We ran PBE on cubic MoO₃ (remark: doubtful) and found that its electronic density of states near the Fermi level (within about 0.4 eV) is 0.228 states/eV per atom.
We ran PBEsol on Nb2W2CN3 (Pm) and found that its electronic density of states near the Fermi level (within about 0.4 eV) is 0.225 states/eV per atom.
We ran PBE on ordered Zr₀.₅Ti₀.₅Se₂ (Cmmm, #65) and found that its electronic density of states near the Fermi level (within about 0.4 eV) is 0.254 states/eV per atom.
When Ni₆GeSi₅ (Pm, #6) is calculated with LDA, the electronic density of states near the Fermi level (within about 0.4 eV) is 0.299 states/eV per atom.
When a neutral C interstitial in LiTiO2 (I41/amd) (32-atom cell) is calculated with PBE, the electronic density of states near the Fermi level (within about 0.4 eV) is 0.293 states/eV per atom.
When Bi substituting for Si in Pt2Si (I4/mmm) (1 in 8) is calculated with LDA, the electronic density of states near the Fermi level (within about 0.4 eV) is 0.254 states/eV per atom.
When neutral V_Cu in CuGaAl (F-43m, #216) (24 atoms per supercell) is calculated with PBEsol, the electronic density of states near the Fermi level (within about 0.4 eV) is 0.312 states/eV per atom.
When neutral Nᵢ in La₂Pt₃AuSi₄ (C2, #5) (30 atoms per supercell) is calculated with AM05, the electronic density of states near the Fermi level (within about 0.4 eV) is 0.390 states/eV per atom.